SrPd2SnP (I4mm), -2.4% biaxial strain in the (001) plane; GGA-PBEsol; electronic density of states near the Fermi level (within about 0.2 eV): 0.502 states/eV per atom; E_strain: 8.560 meV atom⁻¹; average in-plane normal stress (+ tensile, − compressive): -2.713 GPa
cubic BaFeO₃ (Pm3̄m), uniaxial strain ∥ [001]: +2.4%, transverse dimensions constant; HSE; electronic density of states near the Fermi level (within about 0.2 eV): 0.077 states/eV per atom; spin polarization near the Fermi level: 99.91 %; maximum spin magnetic moment on a single atom: 3.778 μ_B
Pt₃Ni (P4/mmm); MS-B86bl; electronic density of states near the Fermi level (within about 0.2 eV): 0.953 states/eV per atom; ⟨vF⟩: 4.374 10⁵ m/s; spin polarization near the Fermi level: -5.68 %; maximum spin magnetic moment on a single atom: 1.028 μ_B
NbPt₃ (I4/mmm), +1.2% equibiaxial strain in (001); r²SCAN (remark: doubtful: the average over energy may be far from the value at the Fermi level itself, and can even change the other way); electronic density of states near the Fermi level (within about 0.2 eV): 0.463 states/eV per atom